Formula & Space group & Functional & Ta 5d contribution to N(EF) in states per eV per Ta atom & Nb 4d contribution to N(EF) in states per eV per Nb atom & Se 4p contribution to N(EF) in states per eV per Se atom \\
\hline
ordered Ta₀.₈Nb₀.₂Se₂ & R3m, no. 160 & r2SCAN+rVV10 & 1.01 & 0.80 & 0.13 \\